Simulation summary

Formula, Space group, Theory, Formation energy per atom [eV atom⁻¹]
Cu3Bi, Pmmn, DFT (PBEsol), 0.14